Computed values

rutile TiO2 with 1 Ti replaced by Y and 1 by Sb in a supercell of 8 formula units, lowest-energy config. found, stress = 0, SG C2/m by r2SCAN+rVV10 (remark: not checked against measurements) -> share of O in the valence band edge 0.99, share of Ti in the conduction band edge 0.74, share of O in the conduction band edge 0.16, share of Sb in the conduction band edge 0.09
rutile TiO2, (110) film at +3% biaxial strain, space group Ima2 by r2SCAN+rVV10 (remark: not checked against measurements) -> share of O in the valence band edge 0.98, share of Ti in the conduction band edge 0.95, share of O in the conduction band edge 0.05
perovskite-structured SrTiO3, (001)-oriented film, in-plane lattice constants fixed to those of LaNiO3, space group I4cm by r2SCAN+rVV10 (remark: not checked against measurements) -> share of O in the valence band edge 0.96, share of Ti in the conduction band edge 0.95
anatase TiO2 with 1 In for Ti and 1 interstitial Li in 8 formula units, lowest arrangement found, stress-free, space group Cm by r2SCAN+rVV10 (remark: not checked against measurements) -> share of O in the valence band edge 0.95, share of Ti in the conduction band edge 0.97